Simulation summary

We ran DFT (LDA) on Pb4Sn3Se7 (R3m) and found that its relative energy vs. the R-3m ordering with 43% heteroatomic pairs is -0.582 meV per atom.